DFT results

Si0.5Ge0.5(100)-(2×1):Cl surface (one Cl on each dimer atom) with 6.5 O per nm² then adsorbed, 1.23 nm² supercell
functional: rev-vdW-DF2//r²SCAN+rVV10
remark: a rebuilt layer, which a real surface needn't reach; one random arrangement of the alloy; r2SCAN+rVV10 missed its lab check on level shifts
vacuum level shift relative to the unmodified surface, referenced to the electrostatic potential deep in the slab: -0.57 eV